DFT results

- decomposition of CH₃CH₂CH₂C* to CH₃CH₂CHC* and H* on the Sc/Si-terminated (010) surface of ScSi indexed with c < a < b: harmonic transition-state theory on rev-vdW-DF2 (remark: this method missed its lab check on barriers; the program warned about an electronic state) log10(k_f/s⁻¹) at 200 °C 6.8, log10(k_f/s⁻¹) at 300 °C 8.0, log10(k_f/s⁻¹) at 400 °C 8.8, lg(k_rev/s⁻¹) at 300 °C, site-normalised, unit coverages 5.9
- CH₃CH₂CHC(ads) → CH₃CHCHC(ads) + H(ads) on CoSi(100) with mixed Co/Si termination: harmonic transition-state theory on RPBE//rev-vdW-DF2 log10(k_f/s⁻¹) at 200 °C 5.7, log10(k_f/s⁻¹) at 300 °C 6.9, log10(k_f/s⁻¹) at 400 °C 7.7, lg(k_rev/s⁻¹) at 300 °C, site-normalised, unit coverages 9.1
- surface reaction Mo(NH)(CO)(ads) → Mo(CO)(ads) + NH(ads) on Mo/N-terminated β-Mo₂N(001): harmonic transition-state theory on optB88-vdW//rev-vdW-DF2 (remark: the same calculation in rev-vdW-DF2 missed its lab check on barriers) log10(k_f/s⁻¹) at 200 °C 4.2, log10(k_f/s⁻¹) at 300 °C 5.9, log10(k_f/s⁻¹) at 400 °C 7.1, lg(k_rev/s⁻¹) at 300 °C, site-normalised, unit coverages 9.1
- the reaction Ta(NH3)I2* → Ta(NH2)(HI)I* on N-terminated ε-TaN(10-11): harmonic transition-state theory on rev-vdW-DF2 (remark: this method missed its lab check on barriers; the barrier may be far too high, as the path may not begin at the reactant's lowest pose; only an estimate, as no saddle converged) log10(k_f/s⁻¹) at 200 °C -7.2, log10(k_f/s⁻¹) at 300 °C -3.9, log10(k_f/s⁻¹) at 400 °C -1.5, log10(k_rev/s⁻¹) at 300 °C 7.3